Computed values

| Crystal | Symmetry | Method | Remark | Total energy with respect to the C2 structure [meV per atom] |
|---|---|---|---|---|
| rhombohedral TeSe2 | R-3m, rhombohedral | CAM-B3LYP | doubtful: it includes the strain energy of another functional's geometry | 187.4 |
| trigonal TeS2 | P-3m1, trigonal | r2SCAN+D3(BJ) | doubtful: two programs disagree under rev-vdW-DF2 | 41.42 |